DFT results

Calculations on the second intermediate in the aqueous cleavage of the Ge-Ge bond of GeH2(OH)-GeH3 (a cluster model of germanium) by NH2O⁻ (3 further explicit waters, etchant at 1 mol/L, associative path; at this point: with the bond broken and a new group on the center) with ωB97M-V/SMD//B3LYP-D4 yield an intrinsic atomic orbital partial charge on the central germanium atom of 1.17 e and a q_IAO(leaving Ge) of -0.40 e.